SrSc2HfO6 (R-3) | MACE-MPA-0 (machine-learned potential) | elastic stiffness c44: 26.74 GPa | Poisson's ratio from the Hill-averaged bulk and shear moduli: 0.265 | longitudinal wave velocity of the polycrystalline aggregate: 5.697 km/s | transverse sound velocity vt of the polycrystalline aggregate: 3.224 km/s | Debye temperature from elastic constants: 429.5 K
ordered W0.5Mo0.5Pd2 (P4/mmm) | PET-OMAD-S (machine-learned potential) | elastic stiffness c44: 115.8 GPa | Poisson's ratio from the Hill-averaged bulk and shear moduli: 0.309 | longitudinal wave velocity of the polycrystalline aggregate: 5.144 km/s | transverse sound velocity vt of the polycrystalline aggregate: 2.703 km/s | Debye temperature from elastic constants: 366.9 K
Ta2Nb2C3 (R3m) | PET-MAD-S 1.6 (machine-learned potential) | elastic stiffness c44: 104.2 GPa | Poisson's ratio from the Hill-averaged bulk and shear moduli: 0.280 | longitudinal wave velocity of the polycrystalline aggregate: 6.065 km/s | transverse sound velocity vt of the polycrystalline aggregate: 3.351 km/s | Debye temperature from elastic constants: 479.8 K
SrInP (P3m1) | PET-OMat-S (machine-learned potential) | elastic stiffness c44: 31.46 GPa | Poisson's ratio from the Hill-averaged bulk and shear moduli: 0.210 | longitudinal wave velocity of the polycrystalline aggregate: 4.089 km/s | transverse sound velocity vt of the polycrystalline aggregate: 2.478 km/s | Debye temperature from elastic constants: 265.3 K
MgCd7SSe7 (P3m1) | PET-OMAD-S (machine-learned potential) | elastic stiffness c44: 12.27 GPa | Poisson's ratio from the Hill-averaged bulk and shear moduli: 0.374 | longitudinal wave velocity of the polycrystalline aggregate: 3.634 km/s | transverse sound velocity vt of the polycrystalline aggregate: 1.633 km/s | Debye temperature from elastic constants: 181.7 K
PdPtCl6 (R-3) | PET-MAD-S 1.6 (machine-learned potential) | elastic stiffness c44: 13.73 GPa | Poisson's ratio from the Hill-averaged bulk and shear moduli: 0.338 | longitudinal wave velocity of the polycrystalline aggregate: 3.632 km/s | transverse sound velocity vt of the polycrystalline aggregate: 1.795 km/s | Debye temperature from elastic constants: 216.4 K
Zn7SeTe6 (R3m) | PET-OMAD-S (machine-learned potential) | elastic stiffness c44: 20.13 GPa | Poisson's ratio from the Hill-averaged bulk and shear moduli: 0.298 | longitudinal wave velocity of the polycrystalline aggregate: 3.776 km/s | transverse sound velocity vt of the polycrystalline aggregate: 2.026 km/s | Debye temperature from elastic constants: 224.0 K
InGa3Sb4 (R3m) | LDA | elastic stiffness c44: 26.42 GPa | Poisson's ratio from the Hill-averaged bulk and shear moduli: 0.269 | Vickers hardness (empirical model): 4.303 GPa | longitudinal wave velocity of the polycrystalline aggregate: 3.963 km/s | transverse sound velocity vt of the polycrystalline aggregate: 2.227 km/s | Debye temperature from elastic constants: 239.3 K
Cd2Zn3S3Se2 (R3m) | PET-OMat-S (machine-learned potential) | elastic stiffness c44: 20.01 GPa | Poisson's ratio from the Hill-averaged bulk and shear moduli: 0.319 | longitudinal wave velocity of the polycrystalline aggregate: 4.274 km/s | transverse sound velocity vt of the polycrystalline aggregate: 2.205 km/s | Debye temperature from elastic constants: 255.3 K
CaRuNiO6 (P312) | MACE-MPA-0 (machine-learned potential) | elastic stiffness c44: 34.09 GPa | Poisson's ratio from the Hill-averaged bulk and shear moduli: 0.246 | longitudinal wave velocity of the polycrystalline aggregate: 3.989 km/s | transverse sound velocity vt of the polycrystalline aggregate: 2.315 km/s | Debye temperature from elastic constants: 329.9 K
VMo (Pm-3m) | PBEsol | elastic stiffness c44: 53.06 GPa | Poisson's ratio from the Hill-averaged bulk and shear moduli: 0.360 | longitudinal wave velocity of the polycrystalline aggregate: 6.288 km/s | transverse sound velocity vt of the polycrystalline aggregate: 2.944 km/s | Debye temperature from elastic constants: 409.8 K
Ag4CuAl5 (P4/mmm) | PET-OMat-S (machine-learned potential) | elastic stiffness c44: 4.16 GPa | Poisson's ratio from the Hill-averaged bulk and shear moduli: 0.426
BeHg3S4 (P-43m) | PBEsol | elastic stiffness c44: 32.22 GPa | Poisson's ratio from the Hill-averaged bulk and shear moduli: 0.348 | longitudinal wave velocity of the polycrystalline aggregate: 3.761 km/s | transverse sound velocity vt of the polycrystalline aggregate: 1.815 km/s | Debye temperature from elastic constants: 216.5 K
RuCo2NiSi8 (P4/mmm) | GFN1-xTB (tight binding) (remark: doubtful: it relaxed to a cell whose proportions differ from the given one's by over 8%) | elastic stiffness c44: 47.58 GPa | Poisson's ratio from the Hill-averaged bulk and shear moduli: 0.397 | longitudinal wave velocity of the polycrystalline aggregate: 6.021 km/s | transverse sound velocity vt of the polycrystalline aggregate: 2.488 km/s | Debye temperature from elastic constants: 341.9 K
MoAlB4 (P6/mmm) | MACE-MPA-0 (machine-learned potential) | elastic stiffness c44: 41.55 GPa | Poisson's ratio from the Hill-averaged bulk and shear moduli: 0.352 | longitudinal wave velocity of the polycrystalline aggregate: 9.393 km/s | transverse sound velocity vt of the polycrystalline aggregate: 4.491 km/s | Debye temperature from elastic constants: 730.4 K
BaMgGaSn2 (I-4m2) | PET-MAD-S 1.6 (machine-learned potential) | elastic stiffness c44: 4.87 GPa | Poisson's ratio from the Hill-averaged bulk and shear moduli: 0.405 | longitudinal wave velocity of the polycrystalline aggregate: 3.117 km/s | transverse sound velocity vt of the polycrystalline aggregate: 1.244 km/s | Debye temperature from elastic constants: 137.2 K